- substitutional indium (In_Al) near the interface in an amorphous Al2O3-on-InGa3Zn2O8 stack, both layers amorphous, 4.8 Å deep in the a-Al2O3 layer measured from interface 2, bonded to 5 O: r2SCAN (remark: one site in one model; shallow levels aren't counted) stable charge across the gap of amorphous InGa3Zn2O8 0.00 e